1. MnV₃Zr₂ (space group #166): DFT (PBEsol) elastic constant C33 233.7 GPa, elastic constant C44 38.25 GPa, Poisson's ratio (Hill average) 0.385, longitudinal speed of sound in a polycrystal 5.665 km/s, transverse speed of sound in a polycrystal 2.452 km/s, elastic Debye temperature 331.4 K
2. AlCoHf₄ (space group #97): DFT (r2SCAN) elastic constant C33 163.2 GPa, elastic constant C44 44.04 GPa, Poisson's ratio (Hill average) 0.372, longitudinal speed of sound in a polycrystal 3.861 km/s, transverse speed of sound in a polycrystal 1.741 km/s, elastic Debye temperature 219.9 K
3. Sc₂Y₂CSb₂ (space group #139): DFT (PBEsol) elastic constant C33 178.4 GPa, elastic constant C44 27.37 GPa, Poisson's ratio (Hill average) 0.265, longitudinal speed of sound in a polycrystal 5.155 km/s, transverse speed of sound in a polycrystal 2.916 km/s, elastic Debye temperature 345.4 K
4. Ta₂GeC (space group #194): hybrid DFT (HSE06) elastic constant C33 334.2 GPa, elastic constant C44 199.8 GPa, Poisson's ratio (Hill average) 0.275, longitudinal speed of sound in a polycrystal 5.428 km/s, transverse speed of sound in a polycrystal 3.022 km/s, elastic Debye temperature 415.1 K
5. Nb4InGeN2 (space group P-6m2): DFT (PBEsol) elastic constant C33 293.0 GPa, elastic constant C44 125.5 GPa, Poisson's ratio (Hill average) 0.305, longitudinal speed of sound in a polycrystal 6.023 km/s, transverse speed of sound in a polycrystal 3.192 km/s, elastic Debye temperature 435.0 K
6. Hf2TaSe4Te2 (space group P3m1): HSE06+D3(BJ) elastic constant C33 66.92 GPa, elastic constant C44 24.29 GPa, Poisson's ratio (Hill average) 0.198
7. SnCu₃Te₄ (space group #121): DFT (PBEsol) elastic constant C33 74.16 GPa, elastic constant C44 25.14 GPa, Poisson's ratio (Hill average) 0.355, longitudinal speed of sound in a polycrystal 3.620 km/s, transverse speed of sound in a polycrystal 1.714 km/s, elastic Debye temperature 191.7 K
8. TiSi₂S₆ (space group #162): DFT (PBEsol) elastic constant C33 149.4 GPa, elastic constant C44 73.09 GPa, Poisson's ratio (Hill average) 0.259, longitudinal speed of sound in a polycrystal 7.698 km/s, transverse speed of sound in a polycrystal 4.392 km/s, elastic Debye temperature 566.2 K